Simulation summary

Formula, Case, Method, Remark, Change in the electron barrier on polarization switching (pointing away from the electrode minus toward it) [eV]
ferroelectric o-phase (Pca21) Hf0.5Zr0.5O2 (001) layer between two grounded Ti-terminated TiN (111) contacts, "8 cation planes thick, ordered alloy, rock-salt TiN strained to fit the film, abrupt single-domain model, polarization counted from cubic fluorite, with 1/2 O added and 1/2 H added for each outermost cation at its top interface, at the top electrode", TASK on r2SCAN+rVV10 geometries, the same calculation in r2SCAN+rVV10 missed its lab check; includes any change in the interface's bonding, -0.20